Calculated properties

When a single ruthenium adatom on W(110) whose surface layer is a quarter Ag is calculated with r2SCAN+rVV10 (remark: the added element's arrangement is assumed), the distance to the nearest W atom (at its lowest site) is 2.42 Å, the height above the clean surface's outermost atom (at its lowest site) is 1.31 Å, the Bader charge (at its lowest site) is -0.61 e and the magnitude of its Hirshfeld spin moment (at its lowest site) is 0.00 μB.